Computed values

Within r2SCAN+rVV10, Ba2BrF3 (No. 164) is found to have an atomic volume of 21 Å^3/atom.

Cs4Sn3I12 (Im-3m) was studied in r2SCAN+rVV10, where its atomic volume equals 45 Å^3/atom.

Cs4Pb9 (R32) was studied in r2SCAN meta-GGA, where its atomic volume equals 51 Å^3/atom.

Within r2SCAN meta-GGA, InAlS3 (No. 161) is found to have an atomic volume of 20 Å^3/atom.

Within r2SCANh, SrLaAgH6 (No. 107) is found to have an atomic volume of 12 Å^3/atom.

Within r2SCAN+U, KNi2MnCrF12 (No. 25) is found to have an atomic volume of 14 Å^3/atom.

Within r2SCAN meta-GGA, Ba2YbCu3O7 (No. 47) is found to have an atomic volume of 13 Å^3/atom.

Within r2SCAN meta-GGA, MnFeCo (No. 62) is found to have an atomic volume of 12 Å^3/atom.